Within r2SCAN+rVV10, a surface Si atom (bonded to 4 Ni and Si, and to N of the adsorbate; 0.1 Å above the adsorbate-free surface's top heavy atom) beside reacted SiH(NMe2)3 (split into C6H18N3Si (on Si) and H (on Ni)) on clean NiSi(010) slab (Miller indices referred to the Pnma cell with b shortest) (adsorbate coverage of 0.89 per nm²) (remark: the thin slab distorts; the surface is metastable, as it has a lower form; other products may be lower) is found to have a minimum Si–Ni bond length of 2.26 angstrom, a length of the longest silicon–nickel bond of 2.35 angstrom, an internuclear distance of the silicon-silicon bond of 2.56 angstrom and a r(Si_surf–N_ads) of 1.97 angstrom.